First-principles data

Cu5Zn2Ga (space group I4/mmm) by DFT-r2SCAN => calculated bandgap energy 0.0 eV
Ru5CoAl6 (space group Cmmm) by HSEsol => calculated bandgap energy 0.0 eV
Cd3SnSe4 (space group I-42m), (100) surface, 9.4 Å film by N12 => calculated bandgap energy 0.1 eV
Ti4C2O (space group C2/m), (001) surface plane, 13.9 Å film by BEEF-vdW => calculated bandgap energy 0.0 eV
Nb2WS6 (space group C2/m) by rVV10 => calculated bandgap energy 0.0 eV
aluminium arsenide by HSE06@PBE => calculated bandgap energy 2.1 eV [experiment: band gap 2.13 eV (zincblende, 300 K)]
Al2TeSe4 (space group I4/m), (101) surface plane, 9.7 Å film by r2SCAN+D4 => calculated bandgap energy 1.8 eV
Bi2Sb2STe5 (space group P2/m) by GW (G₀W₀@r2SCAN) => calculated bandgap energy 0.4 eV